{"compound": "pristine Si(001)(2×1)", "system": "band of the bend of SiH bonded to three Si (2 modes per cell) at the reacting site after the step SiH3Cl(g) → SiH2Cl* + H* (at the two atoms of one dimer (bare Si and bare Si)), 2.4 nm² per periodic cell", "method": "rev-vdW-DF2", "remark": "not checked against measurements; the product may have lower forms", "infrared intensity (per cell, field normal to the surface) [km/mol]": 0.3}